rev-vdW-DF2 run on the reaction CH3CHCHC* → CH2CHCHC* + H* on Al-terminated Ni2Al3(10-11) (remark: not checked against measurements) finished: ΔE of reaction with adsorbates at infinite separation = -0.33 eV
rev-vdW-DF2 run on surface decomposition of CH₃CH(CH₂)NC(CH₃)NC(CH₃)CH₃* to CH₃C(CH₃)NC(CH₃)NCH(CH₂)CH₂* + H* on the Al termination of NiAl(100) (remark: not checked against measurements) finished: ΔE of reaction with adsorbates at infinite separation = -0.55 eV
RPBE//rev-vdW-DF2 run on the reaction CH2CH(CH)O* + O* → CHCH(CH)O* + OH* on Ir(100) (remark: not checked against measurements) finished: ΔE of reaction with adsorbates at infinite separation = -0.14 eV
RPBE//r²SCAN+rVV10 run on bare Ge(100) surface with buckled (asymmetric) dimers ordered p(2×2), reaction WF5* → WF4* + F* (further dissociation; following WF6 → WF5* + F*; the grafted W is bonded to one Ge of the surface), 1.28 nm² simulation cell (remark: not checked against measurements) finished: E_rxn = 0.06 eV, reaction energy to the product at the most stable site found = 0.50 eV